Simulation summary

HSE06 ΔSCF on r2SCAN+rVV10 geometries gives an O atom (in Cl3HHfInO2; bonded to H and In; accepting an H bond from O) of the adsorbed product of the step In-O-H* + HfCl4 → In-O-HfCl3* + HCl (earlier: InMe3 binds at O-H and loses Me as CH4, then H2O replaces the grafted group's Me with OH, releasing CH4 (twice)) on α-cristobalite SiO2(101) with 4.9 Q³ silanols/nm² (surface coverage 0.61 nm⁻²) (remark: its lab check passed, but had no case like this; the product may have lower forms) a binding energy Eb of the oxygen 1s level with respect to the vacuum level of the surface without adsorbates (calibrated to one measured line) of 537.70 eV and an O 1s core-level shift with respect to the substrate line of -0.25 eV.

r2SCAN ΔSCF on r2SCAN+rVV10 geometries predicts that a surface O atom (bonded to 3 Hf, and to Hf of the adsorbate; 1.3 Å below the adsorbate-free surface's top heavy atom) beside intact adsorbed HfF4 on hydroxylated (-111) face of monoclinic-phase HfO2 bearing 2.3 terminal and 2.3 bridging OH groups per square nanometer (surface coverage 0.76 nm⁻²) (remark: its lab check passed, but had no case like this) has a binding energy Eb of the oxygen 1s level with respect to the vacuum level of the surface without adsorbates (calibrated to one measured line) of 535.28 eV, an O 1s core-level shift with respect to the substrate line of 0.08 eV, an initial-state contribution to the O 1s core-level shift relative to the substrate peak of -0.13 eV and a final-state relaxation term in BE(O 1s) − BE(substrate O 1s) of 0.21 eV.

r2SCAN ΔSCF on r2SCAN+rVV10 geometries gives an O atom (bonded to C and Ti) of intact adsorbed Ti(OiPr)4 on clean α-Al2O3(0001) (surface coverage 0.73 nm⁻²) (remark: its lab check passed, but had no case like this) a binding energy Eb of the oxygen 1s level with respect to the vacuum level of the surface without adsorbates (calibrated to one measured line) of 536.21 eV, an O 1s core-level shift with respect to the substrate line of 0.87 eV, an initial-state contribution to the O 1s core-level shift relative to the substrate peak of 1.57 eV and a final-state relaxation term in BE(O 1s) − BE(substrate O 1s) of -0.70 eV.